First-principles data

Al<sub>5</sub>N<sub>4</sub> (P-3m1, no. 164) by r²SCAN → density ρ 3.85 g/cm3, formation energy ΔE<sub>cp</sub> relative to the most competing phases 331 meV/atom, atomisation energy per atom 5.24 eV atom⁻¹, density of states at the Fermi level 0.04 per eV per atom
Pd<sub>2</sub>SnRuTe<sub>6</sub> (P2<sub>1</sub>/c, no. 14) by r2SCAN+rVV10 → density ρ 8.22 g/cm3, formation energy ΔE<sub>cp</sub> relative to the most competing phases 71 meV/atom, atomisation energy per atom 3.72 eV atom⁻¹, density of states at the Fermi level 0.37 per eV per atom